Simulation summary

## rhombohedral SrAl₂SnO₆ (R32, no. 155)
r2SCAN results
volume per atom: 10.4 Å^3/atom